Simulation summary

r2SCAN+rVV10 predicts that WOCl4 in No. 79 (at a temperature of 300 K) has an a-axis lattice thermal conductivity of a single 100 nm grain of 0.64 W m⁻¹ K⁻¹, a lattice thermal conductivity along the b axis within a single 100 nm grain of 0.64 W m⁻¹ K⁻¹ and a lattice contribution to the thermal conductivity along c within one grain of size 100 nm of 3.8 W m⁻¹ K⁻¹.

r2SCAN predicts that Mg5SrP4 in No. 164 has an ω_max of 400 1/cm, a highest Γ-point LO phonon wavenumber of 400 1/cm, an average phonon frequency of 226 1/cm, a Debye characteristic temperature from the first moment of the phonon spectrum of 433 K, a largest phonon band gap of 0 1/cm and a zero-point energy of 42.0 meV/atom.

HSE06 + SOC gives NaSi in No. 15 an electrical conductivity per relaxation time σ/τ of the undoped material in its most conductive direction at 900 K of 0.00091 ×10¹⁸ per Ω m s, a second-highest principal conductivity over scattering time at 900 K without doping of 0.00059 ×10¹⁸ per Ω m s and an undoped σ/τ along the least conducting axis at 900 K of 0.00030 ×10¹⁸ per Ω m s.

r2SCAN gives ZnCaSrAs2 in No. 36 a Frohlich mass (hole) of 0.48 m_e and a m_e* (Fröhlich model) of 0.40 m_e.